Task: estimate the HISS result for VTiS4 [P2/m] (at the lattice parameters of HfVS4).
Answer: net magnetic moment μ 0.2 μ_B/atom

Task: estimate the HSE12s result for NiPSe3 [C2/m] (remark: not the ground state).
Answer: net magnetic moment μ 0.4 μ_B/atom

Q: What does DFT (LDA) give for CaZnVO4 [Imma]?
A: The net magnetic moment μ is 0.1 μ_B/atom.

Q: What does rev-vdW-DF2 give for NiFe5 [P4/mmm] (+3% strain along [001], no Poisson relaxation) (remark: not the ground state)?
A: The net magnetic moment μ is 2.2 μ_B/atom.

Q: What does PBEsol+SOC give for ZrMnAu2Se4 [Fmm2]?
A: The net magnetic moment μ is 0.0 μ_B/atom.

Task: estimate the DFT-PBEsol result for Au3Cr [Pm-3m].
Answer: net magnetic moment μ 1.1 μ_B/atom

Task: estimate the DFT-PBEsol result for Cu3Zr2Si [R-3m].
Answer: net magnetic moment μ 0.3 μ_B/atom

Task: estimate the DFT (LDA) result for Fe3Co2 [C2/m].
Answer: net magnetic moment μ 2.2 μ_B/atom